We ran PET-OMAD-S+D3(BJ) (machine-learned potential) on Mg4N8SiSn3 (P3m1) and found that its bulk elastic modulus is 134 GPa.